Simulation summary

PBEsol run on α-cristobalite SiO2(101) surface with 4.9 single silanol groups per nm², band of the skeletal bend at W bonded to five F and O (mixed with the torsion of OH bonded to Si; one mode per cell) at the reacting site after the step O-SiMe3* + WF6 → O-WF5* + SiMe3F (earlier: SiMe3(NMe2) binds at O-H and loses NMe2 as HNMe2), cell covering 1.6 square nanometres (remark: not checked against measurements; the product may have lower forms; less sure, as it couples to atoms that were held) finished: IR band intensity per simulation cell (electric field along the surface normal) = 0.1 km/mol